Simulation summary

HSE06 gives ScTaO4 (space group Cmc21) (remark: doubtful) a mh* (harmonic average over directions) of 1.550 m_e.

MN15-L gives CsLiCdSe2 (space group I-4m2, no. 119) a mh* (harmonic average over directions) of 0.764 m_e.

r²SCAN+D3(BJ) predicts that Ba2AlInO5 (space group Fmm2) (remark: doubtful) has a mh* (harmonic average over directions) of 2.379 m_e.

OFR2 gives PbMg3SSe3 (space group Pmm2) (remark: doubtful) a mh* (harmonic average over directions) of 0.589 m_e.

PBEsol predicts that YSc2In3N6 (space group P-3m1, no. 164) has a mh* (harmonic average over directions) of 0.419 m_e, a Hill-averaged shear modulus GH of 115.7 GPa, a Young's modulus (Voigt–Reuss–Hill average) of 287.7 GPa, an elastic stiffness constant C11 of 357.0 GPa and an elastic stiffness constant C12 of 109.2 GPa.

r2SCAN gives RaSnCl6 (space group R-3) a mh* (harmonic average over directions) of 2.067 m_e and a highest Gamma-point phonon wavenumber of the calculated cell of 310.5 cm⁻¹.

PBEsol predicts that Ba4PbTeSe4 (space group I4/m, no. 87) has a mh* (harmonic average over directions) of 0.251 m_e, a Hill-averaged shear modulus GH of 21.30 GPa, a Young's modulus (Voigt–Reuss–Hill average) of 54.28 GPa, an elastic stiffness constant C11 of 83.14 GPa and an elastic stiffness constant C12 of 22.18 GPa.

EV93 predicts that MgIn2HfO6 (space group R3) has a mh* (harmonic average over directions) of 2.648 m_e.

r2SCAN predicts that Rb2PtF4Cl2 (space group I4/mmm, no. 139) (remark: doubtful) has a mh* (harmonic average over directions) of 2.273 m_e.

r2SCAN predicts that Al2TaNbO8 (space group Imm2, no. 44) has a mh* (harmonic average over directions) of 1.771 m_e, a highest Gamma-point phonon wavenumber of the calculated cell of 878.9 cm⁻¹ and an energy of mixing ΔE_mix (reference states: AlNbO4 and AlTaO4, both in space group I41md) of 0.129 meV per atom.

TASK predicts that Ba2AgP (space group R-3m, no. 166) has a mh* (harmonic average over directions) of 1.283 m_e.

PBEsol+D3(BJ) predicts that AuCdI3 (space group C2/m, no. 12) (remark: doubtful) has a mh* (harmonic average over directions) of 1.149 m_e.

PBEsol gives Be4IrGa (space group F-43m, no. 216) (remark: doubtful: the gap is so narrow that the bands may be inverted) a mh* (harmonic average over directions) of 0.225 m_e.

LDA predicts that LaNaOSe (space group P4/nmm) (remark: doubtful) has a mh* (harmonic average over directions) of 0.629 m_e.

SCAN+rVV10 gives RbPSe3 (space group Immm) (remark: doubtful) a mh* (harmonic average over directions) of 0.747 m_e.

PBEsol predicts that Ga6P3Sb2As (space group Cm, no. 8) (remark: doubtful: the gap is so narrow that the bands may be inverted) has a mh* (harmonic average over directions) of 0.123 m_e.

r2SCAN predicts that CaSiGeO5 (space group C2/c) (remark: doubtful) has a mh* (harmonic average over directions) of 2.826 m_e.

r2SCAN predicts that ZnMg4Se2Te3 (space group I-4m2, no. 119) has a mh* (harmonic average over directions) of 0.537 m_e.

WC gives BaSrAuBi (space group F-43m, no. 216) a mh* (harmonic average over directions) of 0.263 m_e.

HLE17 gives K2Na2STe (space group P4mm) (remark: doubtful) a mh* (harmonic average over directions) of 1.159 m_e.

PBEsol gives In2Ga5P3As4 (space group R3m, no. 160) a mh* (harmonic average over directions) of 0.094 m_e.

r²SCAN+rVV10+SOC gives C3BrN (space group P21/m, no. 11) (remark: doubtful) a mh* (harmonic average over directions) of 1.366 m_e.

HSE06 predicts that Rb2TiBr4I2 (space group C2/m, no. 12) (remark: doubtful) has a mh* (harmonic average over directions) of 1.954 m_e.

r2SCAN predicts that Zn2PBr (space group P-4m2, no. 115) (remark: doubtful) has a mh* (harmonic average over directions) of 0.494 m_e.

mBJ predicts that Ca6SeS5 (space group P-62m, no. 189) has a mh* (harmonic average over directions) of 0.638 m_e.

HSE06 gives SnSiO4 (space group C2221, no. 20) (remark: doubtful) a mh* (harmonic average over directions) of 4.204 m_e.

PBEsol predicts that KBa2ReO6 (space group Fm-3m, no. 225) (remark: doubtful) has a mh* (harmonic average over directions) of 2.465 m_e.

PBEsol gives Sr2ZnO2Cl2 (space group C2/m, no. 12) a mh* (harmonic average over directions) of 2.147 m_e, a Hill-averaged shear modulus GH of 19.54 GPa, a Young's modulus (Voigt–Reuss–Hill average) of 51.63 GPa, a Poisson's ratio (Hill) of 0.321 and a longitudinal sound velocity vl (polycrystalline) of 4.244 km/s.

PBEsol predicts that Hf2SnGeO8 (space group C222) has a mh* (harmonic average over directions) of 2.440 m_e, a Hill-averaged shear modulus GH of 51.27 GPa, a Young's modulus (Voigt–Reuss–Hill average) of 140.4 GPa, a highest Gamma-point phonon wavenumber of the calculated cell of 815.5 cm⁻¹, an energy of mixing ΔE_mix (reference states: HfSnO4 and HfGeO4, both in space group I-4m2) of 5.823 meV per atom and a Poisson's ratio (Hill) of 0.369.

r²SCAN+D3(BJ) gives YInSe3 (space group P3m1) a mh* (harmonic average over directions) of 0.568 m_e.

PBEsol predicts that MgCd2SeTe2 (space group P3m1, no. 156) has a mh* (harmonic average over directions) of 0.211 m_e, a Hill-averaged shear modulus GH of 14.10 GPa, a Young's modulus (Voigt–Reuss–Hill average) of 38.05 GPa, an elastic stiffness constant C11 of 66.32 GPa and an elastic stiffness constant C12 of 33.28 GPa.

r²SCAN+D3(BJ)-ATM predicts that KAuF6 (space group R-3, no. 148) has a mh* (harmonic average over directions) of 3.897 m_e.